Simulation summary

Within LAK on r²SCAN geometries, an In atom (bonded to 6 O; 3.70 Å from the defect) at an O vacancy (charge +2; the missing O was bonded to 2 Ga and 1 Zn; nearest metals Ga at 1.9 Å, Ga at 2.0 Å, Zn at 2.7 Å, Zn at 2.8 Å and Zn at 3.2 Å) in amorphous InGaZnO4 quenched at 3 K/ps (remark: such values missed their lab check, which had only other elements; a learned potential made the glass) is found to have a ¹¹⁵In quadrupolar coupling constant C_Q of 177 MHz. Within rev-vdW-DF2, the dissociation of Si(CH3)(OC(CH3)(CHC(CH3)(O)))* into SiOC(CH3)(CHC(CH3)(O))* and CH3* on the Co(0001) surface (remark: this method missed its lab check) is found to have an activation barrier relative to the adsorbed reactant of 1.76 eV. An H atom (of a hydroxyl; nearest O at 0.973 and 2.27 Å; its O has Zn at 2.10 Å (which has 4 O), In at 2.25 Å (6 O), In at 2.32 Å (6 O)) at interstitial H (charge +1; as a hydroxyl; nearest metals Zn at 2.3 Å, Zn at 2.5 Å, In at 2.5 Å, In at 2.7 Å and In at 2.9 Å) in amorphous In-Ga-Zn oxide (In:Ga:Zn = 5:1:6) was studied in r2SCAN meta-GGA (remark: such values missed their lab check, which had only other elements; a learned potential made the glass), where its nuclear quadrupole coupling constant C_Q of ²H equals 0.277 MHz and its asymmetry parameter of the nuclear quadrupole interaction equals 0.04. Within ωB97X-D3(BJ), gaseous SiF2 (name: silicon difluoride) is found to have a harmonic frequency ω_1 (of 3 modes, lowest first) of 341 cm-1, a harmonic frequency ω_2 (of 3 modes, lowest first) of 857 cm-1 and a harmonic frequency ω_3 (of 3 modes, lowest first) of 868 cm-1.